formula & symmetry & system & method & result \\
\hline
TiV2Ta3Ge3 & Amm2 & +2.25% shear strain between [001] and [100] & PBEsol+DMFT & largest long-lived d-shell local moment in the paramagnetic state 0.637 μ_B; largest instantaneous d-shell magnetic moment 1.948 μ_B; quasiparticle mass enhancement 1.391 \\
tetragonal ZnMn$_6$SiN$_2$ & P4/mmm, tetragonal & - & PBEsol+DMFT & largest long-lived d-shell local moment in the paramagnetic state 2.403 μ_B; largest instantaneous d-shell magnetic moment 2.874 μ_B \\